Simulation summary

Q: What does rev-vdW-DF2 give for HF adsorbed on the F-precovered (9.9 nm⁻²), Al/Rh-terminated RhAl(110) surface (slab cell with a surface area of 1.01 nm²) (remark: the surface itself rearranges; the layer rearranges into a lower form than its reference; the layer has a lower arrangement that the search missed; the search may have missed a lower arrangement of the layer; may include a further rebuilding of the surface)?
A: The net QTAIM charge on the adsorbate is -0.08 e, the change in surface work function after adsorption is -0.19 eV and the maximum harmonic vibrational wavenumber of the adsorbate is 2011 1/cm.

Q: What does r2SCAN+rVV10 give for RuCp2 adsorbed on GaN(0001), with three Cl for every four top Ga atoms (associative (non-dissociative) adsorption at 0.95 nm⁻²) (remark: the gap nearly closes, so it's sensitive to the cell and method; the slab has an unscreened polarization field)?
A: The net atoms-in-molecules (Bader) charge on the adsorbate is 0.02 e and the VL shift upon adsorption is -0.20 eV.

Q: What does rev-vdW-DF2 give for SiHI2 adsorbed on Co/Si-terminated CoSi(100) precovered with 1.9 (Cp) per nm² (1.56 nm² cell)?
A: The net QTAIM charge on the adsorbate is -0.14 e, the change in surface work function after adsorption is 0.17 eV and the maximum harmonic vibrational wavenumber of the adsorbate is 1703 1/cm.

Q: What does rev-vdW-DF2 give for SiH<sub>3</sub>N(CH<sub>3</sub>)<sub>2</sub>/Si-terminated Mo<sub>3</sub>Si(110) with an Cl precoverage of 8.9 nm⁻² (slab cell with a surface area of 1.35 nm²)?
A: The net QTAIM charge on the adsorbate is 0.15 e, the change in surface work function after adsorption is -0.45 eV and the maximum harmonic vibrational wavenumber of the adsorbate is 3008 1/cm.

Q: What does rev-vdW-DF2 give for AlI3 adsorbed on Al-terminated Al3Ta(110) precovered with 5.7 I per nm² (1.4 nm² cell) (remark: the layer rearranges into a higher form than its reference, and a lower one may exist; an adsorbed state may be short-lived)?
A: The net QTAIM charge on the adsorbate is -0.64 e, the change in surface work function after adsorption is 0.09 eV and the maximum harmonic vibrational wavenumber of the adsorbate is 287 1/cm.

Task: estimate the rev-vdW-DF2 result for Hf(N(CH<sub>3</sub>)<sub>2</sub>)2Cp adsorbed on the Hf/N-terminated HfN(100) surface.
Answer: net QTAIM charge on the adsorbate -0.42 e, change in work function due to adsorption of one adsorbate per 1.54 nm² -0.16 eV and maximum harmonic vibrational wavenumber of the adsorbate 3149 1/cm

Q: What does rev-vdW-DF2 give for SiH2Cl2 adsorbed on Si-terminated PtSi(011) (axes b < a < c) precovered with 3.8 CH3 per nm² (slab cell with a surface area of 1.58 nm²)?
A: The net QTAIM charge on the adsorbate is -0.06 e, the change in surface work function after adsorption is 0.32 eV and the maximum harmonic vibrational wavenumber of the adsorbate is 2218 1/cm.

Task: estimate the rev-vdW-DF2 result for Ru(acac)2(CO)2 adsorbed on Ru(10-15) precovered with 1.2 acac per nm² (1.69 nm² cell, acac: acetylacetonate).
Answer: net QTAIM charge on the adsorbate -1.47 e, change in surface work function after adsorption -0.07 eV and maximum harmonic vibrational wavenumber of the adsorbate 3080 1/cm

Q: What does rev-vdW-DF2 give for cyclo[C(CCH2)CCHCHCH] adsorbed on Co/Si-terminated CoSi2(110)?
A: The net QTAIM charge on the adsorbate is -1.74 e, the change in work function due to adsorption of one adsorbate per 1.21 nm² is -0.41 eV and the maximum harmonic vibrational wavenumber of the adsorbate is 3130 1/cm.

Task: estimate the rev-vdW-DF2 result for NH<sub>3</sub> adsorbed on CsCl-type RuSi(110), Ru/Si termination, N precoverage 6.2 nm⁻² (slab cell with a surface area of 0.97 nm²) (remark: the surface itself rearranges).
Answer: net QTAIM charge on the adsorbate 0.03 e, change in surface work function after adsorption -1.59 eV and maximum harmonic vibrational wavenumber of the adsorbate 3437 1/cm

Task: estimate the r2SCAN+rVV10 result for O3 adsorbed on a free monolayer of MoSe2 (coverage 0.66 per nm², intact) (remark: the gap nearly closes, so it's sensitive to the cell and method).
Answer: net atoms-in-molecules (Bader) charge on the adsorbate -0.18 e and VL shift upon adsorption 0.14 eV

Q: What does rev-vdW-DF2 give for IrCl3 adsorbed on Ir(111) precovered with 7.8 Si per nm² (1.03 nm² cell) (remark: the surface itself rearranges; a pose with a barely broken bond is lower; an adsorbed state may be short-lived; it may split as it lands)?
A: The net QTAIM charge on the adsorbate is -1.76 e, the change in surface work function after adsorption is 0.60 eV and the maximum harmonic vibrational wavenumber of the adsorbate is 306 1/cm.